formula, symmetry, case, theory, result
ordered W₀.₅Mo₀.₅S₂, "Amm2, No. 38", "S vacancy, Wyck. 4d, x/a = 0, y/b = 0.12, z/c = 0.33", r2SCAN+rVV10 with HSE06 band edges, unpaired electrons (charge 0) 0.00; unpaired electrons (charge -1) 1
YTiSi, P4/nmm, "neutral Y vacancy, Y-rich", r2SCAN meta-GGA, unrelaxed formation energy 3.79 eV; change of net moment 3.3 μB
Ga4As3P, P-43m, "(100) surface, ending in half a plane of Ga over AsP, from the bulk band edges", HSE06 hybrid DFT, ionization energy 5.03 eV
Ba₃In₂P₄, "C2/c, No. 15", P-on-In antisite, r2SCAN+rVV10 with HSE06 band edges, emission width at 300 K (electron capture at charge +2) 0.39 eV
Ca3(BO3)2, R-3c, "(01-12) surface, ending in O over Ca, from the bulk band edges", HSE06 hybrid DFT, electron affinity -0.07 eV
AgZnGaS₃, "Cm, No. 8", Cr-on-Zn substitution, r2SCAN with HSE06 band edges, transition level above valence band (+1/0) 0.56 eV; transition level below conduction band (+1/0) 1.37 eV; transition level above valence band (0/-1) 1.75 eV; transition level below conduction band (0/-1) 0.19 eV
zirconium diantimonide (ZrSb₂), "Pnnm, No. 58", "(010) facet, outermost layer Sb, subsurface Sb and 2 Zr", r2SCAN meta-GGA, work function 4.36 eV
LaCuOSe, P4/nmm, "neutral Cu vacancy, Cu-rich", r2SCAN meta-GGA, unrelaxed formation energy 0.13 eV